Calculated properties

transition-state theory on r²SCAN+rVV10 run on pristine Cu(110), reaction C4H9S* → C4H8 + SH* at a full inhibitor layer of butanethiol (bound by BuSH → C4H9S* + ½ H2; 5.6 per nm²), 1.08 nm² cell (remark: this method missed its lab check on layers' densities and losses; a surface atom is also pulled from its site; other bonds change too; with estimated vibrations) finished: lg(k_rev/s⁻¹), T = 250 °C = 7.9, k_B T² d ln k_des/dT for the gaseous product at 250 °C = 0.55 eV, log10 of the pre-exponential factor for product desorption in s⁻¹ at 250 °C = 17.1, log10 of the first-order rate constant for desorption of the gaseous product in s⁻¹ at 250 °C = 11.8
r²SCAN+rVV10 run on native cobalt oxide, modelled as wurtzite CoO(0001) with 5.7 bridging OH/nm², reaction Ru(tmm)(CO)3 → Ru(tmm)(CO)2* + CO (Ru(tmm)(CO)3 = tricarbonyl(trimethylenemethane)ruthenium) at a full inhibitor layer of 3-hexyne (bound by hexyne + H* → C6H11*; 2.8 per nm²), less one molecule per cell,, 1.40 nm² cell (remark: an unconfirmed saddle) finished: interatomic distance between the reacting ruthenium and oxygen atoms at the transition state = 2.39 Å, interatomic distance between the reacting ruthenium and carbon atoms at the transition state = 2.71 Å
transition-state theory on optB88-vdW//r²SCAN+rVV10 run on a-HfO2 with an OH site density of 6.7 sites/nm², H2O adsorbed on a full inhibitor layer of trimethoxy(phenyl)silane (bound by SiPh(OMe)3 + H* → SiC8H11O2* + CH4O; 2.5 per nm²), 1.19 nm² cell (remark: r2SCAN+rVV10 missed its lab check on layers' densities and losses; one patch of a glass that a learned potential made) finished: Arrhenius activation energy of molecular desorption at 250 °C = 0.53 eV, 150 °C rate constant for desorption as the intact molecule, as log10(k/s⁻¹) = 10.1, 250 °C rate constant for desorption as the intact molecule, as log10(k/s⁻¹) = 11.4, 350 °C rate constant for desorption as the intact molecule, as log10(k/s⁻¹) = 12.2, 450 °C rate constant for desorption as the intact molecule, as log10(k/s⁻¹) = 12.8
transition-state theory on rev-vdW-DF2//r²SCAN+rVV10 run on TiN(111), with a full layer of O in the places of the next N, and H on one O in three, reaction O-H* + Mo(NtBu)2(NMe2)2 → O-Mo(NtBu)2(NMe2)* + HNMe2 (with further changes of bonds; Mo(NtBu)2(NMe2)2 = bis(tert-butylimido)bis(dimethylamido)molybdenum), 1.62 nm² cell, gas at 10 Pa (remark: this method missed its lab check on sticking probabilities; an upper limit; no saddle was found) finished: log10 γ (γ = reaction probability per collision) at 250 °C = 0.0
r²SCAN+rVV10 run on pristine W(110), reaction C6H5S* + H2O → PhSH + OH* at a full inhibitor layer of benzenethiol (bound by PhSH → C6H5S* + ½ H2; 2.0 per nm²), 1.48 nm² cell finished: lower bound on the imaginary frequency of the transition state = 732 cm-1, zero-point correction to the TS energy referenced to the separated reactants = -0.05 eV
transition-state theory on HSE06-D3(BJ)//r²SCAN+rVV10 run on amorphous Al2O3 with 7.2 OH per nm², reaction O-H* + MoO2Cl2 → O-MoO2Cl* + HCl at a full inhibitor layer of pinacolborane (bound by HBpin + H* → BC6H12O2* + H2; 2.7 per nm²), less one molecule per cell,, 1.11 nm² cell, gas at 10 Pa (remark: not checked against measurements; one patch of a glass that a learned potential made; other bonds change too; the slab has a lower form; with estimated vibrations) finished: log10 of the site-normalised net rate (s⁻¹) at 250 °C, parallel reactions not considered = 3.4, log10 of the site-normalised net rate (s⁻¹) at 400 °C, parallel reactions not considered = 3.5, log10 of the site-normalised net rate (s⁻¹) at 550 °C, parallel reactions not considered = 2.7
rev-vdW-DF2//r²SCAN+rVV10 run on pristine Ru(0001), reaction CoCp(CO)2 → Co(C5H5)(CO)* + CO* (CoCp(CO)2 = dicarbonyl(cyclopentadienyl)cobalt) at a full inhibitor layer of acetic acid (bound by AcOH → C2H3O2* + ½ H2; 7.6 per nm²), 1.57 nm² cell (remark: not checked against measurements; from a constrained structure, not a true saddle; its electronic state is in doubt; the inhibitors move aside, over an unknown barrier) finished: ΔE‡ relative to the separated reactants = 6.53 eV, energy barrier with respect to the adsorbed state = 6.91 eV
r²SCAN+rVV10 run on amorphous TiO2 surface with 4.1 OH per nm², after ligand-exchange chemisorption O-H* + Ru(dmpd)2 → O-Ru(dmpd)* + Hdmpd, reaction Ru(dmpd)* + H2 → RuH* + Hdmpd, 1.46 nm² cell (remark: not checked against measurements; one patch of a glass that a learned potential made; the precursor's own reaction is doubtful) finished: energy barrier with respect to the adsorbed state = 0.33 eV, ΔE‡ relative to the separated reactants = -0.14 eV, final-state energy with products adsorbed, relative to reactants at infinite separation = -0.42 eV, net reaction energy with reactants and products at infinite separation = 3.14 eV, by-product desorption energy = 3.56 eV
r²SCAN+rVV10 run on bare WC(0001), W-terminated, reaction Ru(tmm)(CO)3 → Ru(tmm)(CO)2* + CO* (Ru(tmm)(CO)3 = tricarbonyl(trimethylenemethane)ruthenium), 0.88 nm² cell (remark: this method missed its lab check on barriers; a lower path may exist; the adsorbed molecule has a nearly broken bond) finished: energy barrier with respect to the adsorbed state = 0.40 eV
r²SCAN+rVV10 run on Si(100)-(2×1), with one Cl on each dimer atom, tricarbonyl(trimethylenemethane)ruthenium adsorbed, 1.18 nm² cell finished: d_min(C_molecule–Cl_surface) = 3.37 Å
transition-state theory on optB88-vdW//r²SCAN+rVV10 run on bare Rh(111), reaction Ru(EtCp)2 → Ru(EtCp)* + EtCp* (Ru(EtCp)2 = bis(ethylcyclopentadienyl)ruthenium) at a full inhibitor layer of (dimethylamino)trimethylsilane (bound by SiMe3(NMe2) → SiC5H14N* + ½ H2; 2.0 per nm²), less one molecule per cell,, 0.99 nm² cell, gas at 10 Pa (remark: not checked against measurements; crowded by its periodic images; from a constrained structure, not a true saddle; its electronic state is in doubt; r2SCAN+rVV10's magnetism here may be an artefact; with estimated vibrations) finished: log10 of the site-normalised net rate (s⁻¹) at 150 °C, parallel reactions not considered = -1.8, log10 of the site-normalised net rate (s⁻¹) at 250 °C, parallel reactions not considered = -1.7, log10 of the site-normalised net rate (s⁻¹) at 350 °C, parallel reactions not considered = -1.8
rev-vdW-DF2//r²SCAN+rVV10 run on hydroxylated wurtzite ZnO(0001), with 5.6 bridging OH per nm², reaction Ru(dmbd)(CO)3 → RuC9H10O3* (in which the surface's O-H bond parts; Ru(dmbd)(CO)3 = tricarbonyl(2,3-dimethylbutadiene)ruthenium), 1.08 nm² cell (remark: not checked against measurements; the polar slab has an unscreened field) finished: adsorbed-product state energy with respect to the isolated reactants (with annealing of the surface) = -0.99 eV
optB88-vdW//r²SCAN+rVV10 run on pristine (110) surface of NiAl, reaction [C4H9S]* + Hf(NMe2)4 → NMe2* + [C4H9S]Hf(NMe2)3 (Hf(NMe2)4 = tetrakis(dimethylamido)hafnium) at a full inhibitor layer of butanethiol (bound by BuSH → C4H9S* + ½ H2; 6.5 per nm²), 0.92 nm² cell (remark: not checked against measurements; a higher saddle may lie on the way; a surface atom is drawn up, over an unknown barrier; an inhibitor lifts off the surface, over an unknown barrier; from a constrained structure, not a true saddle; includes a rearrangement of the surface; the products lie above the transition state; the top may be a constrained point on the way into the layer) finished: ΔE‡ relative to the separated reactants = 0.85 eV
HSE06-D3(BJ)//r²SCAN+rVV10 run on a-Si3N4 with 4.3 F/nm² and 4.3 NH/nm², reaction Ru(PhEt)(Et-chd) → Ru(PhEt)* + Et-chd (Ru(PhEt)(Et-chd) = (1-ethyl-1,4-cyclohexadiene)(ethylbenzene)ruthenium), 1.16 nm² cell (remark: r2SCAN+rVV10 missed its lab check on barriers; a higher saddle may lie on the way; a lower path may exist; an approximate top, which may be no true saddle; crowded by its periodic images; its edge-sharing tetrahedra may be unusually reactive; one patch of a glass that a learned potential made; the slab has a lower form) finished: energy barrier with respect to the adsorbed state = 2.04 eV
transition-state theory on optB88-vdW//r²SCAN+rVV10 run on pristine Pt(111), reaction [C4H7O]* + MoO2Cl2 → Cl* + [C4H7O]MoO2Cl* at a full inhibitor layer of butanal (bound by butanal → C4H7O* + ½ H2; 5.4 per nm²), less one molecule per cell,, 1.67 nm² cell, gas at 10 Pa (remark: not checked against measurements; from a constrained structure, not a true saddle; the product can fall back, so it assumes a further step that takes 1 s; the reference layer relaxed to a lower form; the top may be a constrained point on the way into the layer; with estimated vibrations) finished: log10 of the site-normalised net rate (s⁻¹) at 250 °C, parallel reactions not considered = -15.1, log10 of the site-normalised net rate (s⁻¹) at 400 °C, parallel reactions not considered = -14.8, log10 of the site-normalised net rate (s⁻¹) at 550 °C, parallel reactions not considered = -14.5
transition-state theory on rev-vdW-DF2//r²SCAN+rVV10 run on amorphous InGaZnO4 with 6.9 OH per nm², reaction O-H* + MoF6 → O-MoF5* + HF (with that O pulled off the surface in the product's settled form), 1.16 nm² cell, gas at 10 Pa (remark: this method missed its lab check on sticking probabilities; a lower, reacted state exists; one patch of a glass that a learned potential made; other bonds change too; the slab has a lower form; with estimated vibrations) finished: lg(k_rev/s⁻¹), T = 250 °C = 7.5, log10 γ (γ = reaction probability per collision) at 250 °C = 0.0
transition-state theory on r²SCAN+rVV10 run on a-SiO2 with an OH site density of 4.1 sites/nm², reaction C6H6O3P* + H* → C6H6 + HO3P* at a full inhibitor layer of phenylphosphonic acid (bound by PhPO3H2 + OH* → PC6H6O3* + H2O; 3.4 per nm²), 1.45 nm² cell (remark: this method missed its lab check on layers' densities and losses; one patch of a glass that a learned potential made; other bonds change too; the loss may only thin the layer; the slab has a lower form; with estimated vibrations) finished: log10 of the site-normalised net rate (s⁻¹) at 150 °C, parallel reactions not considered = -25.1, log10 of the site-normalised net rate (s⁻¹) at 250 °C, parallel reactions not considered = -17.9, log10 of the site-normalised net rate (s⁻¹) at 350 °C, parallel reactions not considered = -12.9, log10 of the site-normalised net rate (s⁻¹) at 450 °C, parallel reactions not considered = -9.4
r²SCAN+rVV10 run on pristine Co(0001), reaction CCTBA → C12H9Co2O6* + H* (by C-H scission; CCTBA = dicobalt hexacarbonyl tert-butylacetylene), 1.47 nm² cell (remark: this method missed its lab check on barriers) finished: energy barrier with respect to the adsorbed state = 0.39 eV, ΔE‡ relative to the separated reactants = -4.19 eV
transition-state theory on HSE06-D3(BJ)//r²SCAN+rVV10 run on amorphous MoO3 with 4.1 × 10¹⁴ OH/cm² (model of Mo native oxide), MoCl5 adsorbed on a full inhibitor layer of pyridine (bound by pyridine → C5H4N* + H*; 2.0 per nm²), less one molecule per cell,, 1.46 nm² cell, gas at 10 Pa (remark: not checked against measurements; its electronic state is in doubt; one patch of a glass that a learned potential made; with estimated vibrations) finished: log10 θ_mol,eq (fractional, non-reactive) at 400 °C = -0.6
optB88-vdW//r²SCAN+rVV10 run on amorphous WO3 with an OH density of 4.1 nm⁻², as a model of native W oxide, H2O adsorbed on a full inhibitor layer of ethanol (bound by EtOH + OH* → C2H5O* + H2O; 3.4 per nm²), 1.46 nm² cell (remark: r2SCAN+rVV10 missed its lab check on layers' densities and losses; one patch of a glass that a learned potential made) finished: molecular adsorption energy (negative if bound) = -0.57 eV
transition-state theory on optB88-vdW//r²SCAN+rVV10 run on bare Mo(110), reaction [C6H5N]H* + AlCl3 → [C6H5N]AlCl2* + HCl at a full inhibitor layer of aniline (bound by aniline → C6H6N* + ½ H2; 2.6 per nm²), 1.54 nm² cell, gas at 10 Pa (remark: not checked against measurements; from a constrained structure, not a true saddle; the products lie above the transition state; with estimated vibrations) finished: log10 of the site-normalised net rate (s⁻¹) at 150 °C, parallel reactions not considered = -12.2, log10 of the site-normalised net rate (s⁻¹) at 250 °C, parallel reactions not considered = -7.0, log10 of the site-normalised net rate (s⁻¹) at 350 °C, parallel reactions not considered = -3.7